DFT results

α-quartz germanium dioxide (No. 152), Hf-on-Ge substitution next to a Hf-on-Ge substitution, charge +1, spin 1/2, about C1 symmetry, nucleus: Ge with 4 O at 1.72 to 1.75 Å, 3.68 Å from the atom with the most spin; DD-PBE0 on HSE06 geometries (remark: a lower, rearranged state exists; the isotropic part lacks core polarization); isotropic ⁷³Ge hyperfine coupling a 1.81 MHz; axial ⁷³Ge hyperfine coupling b (A∥ = a + 2b) -0.08 MHz
germanium, substitutional C atom next to a substitutional N atom, at the measured lattice, charge 0, spin 1/2, about C3v symmetry, nucleus: Ge with 1 C at 1.99 Å and 3 Ge at 2.47 to 2.50 Å, 1.99 Å from the atom with the most spin, mean of 3 alike; PBEsol on HSE06 geometries (remark: the isotropic part lacks core polarization); isotropic ⁷³Ge hyperfine coupling a 5.41 MHz; axial ⁷³Ge hyperfine coupling b (A∥ = a + 2b) -0.05 MHz